First-principles data

Compound  System  Method  Remark  Result
amorphous phase of In-Ga-Zn-O with 3:2:1 cation stoichiometry  O atom (bonded to 3 In and 1 Zn; 2.54 Å from the defect) at an O vacancy holding one H (charge -1; as H on metal; the missing O was bonded to 2 In and 1 Ga; nearest metals Ga at 1.7 Å, In at 1.8 Å, In at 2.2 Å, Ga at 3.1 Å and Ga at 3.4 Å)  HSE06 on r2SCAN geometries  such values missed their lab check; a learned potential made the glass; it may ionize in a larger cell; metals trap two of the electrons, and in HSE06 such forms are almost never as stable as charge +1  C_Q(¹⁷O) -1.28 MHz
a-GaZnO (Ga:Zn = 1:5)  O atom (bonded to 1 Ga and 3 Zn; 2.65 Å from the defect) at an O vacancy holding one H (charge +1; as H on metal; the missing O was bonded to 2 Ga and 1 Zn; nearest metals Ga at 1.9 Å, Ga at 2.0 Å, Zn at 2.6 Å, Zn at 3.0 Å and Zn at 3.4 Å)  r2SCAN  such values missed their lab check; a learned potential made the glass  C_Q(¹⁷O) -1.44 MHz; ηQ 0.24
amorphous In-Ga-Zn oxide (In:Ga:Zn = 5:1:3)  O atom (bonded to 3 In and 1 Zn; 3.09 Å from the defect) at interstitial H (charge -1; as H on metal; nearest metals Zn at 1.7 Å, Zn at 1.9 Å, In at 2.3 Å, Ga at 2.4 Å and Zn at 3.1 Å)  LAK on r2SCAN geometries  such values missed their lab check; a learned potential made the glass; usually not the lowest form at this charge  C_Q(¹⁷O) 1.67 MHz
a-InGaO (In:Ga = 1:5)  O atom (bonded to 1 In and 2 Ga at 1.88 to 2.16 Å), melt-quench model no. 3, without defects  r2SCAN with semicore states  such values missed their lab check; a learned potential made the glass  C_Q(¹⁷O) 6.60 MHz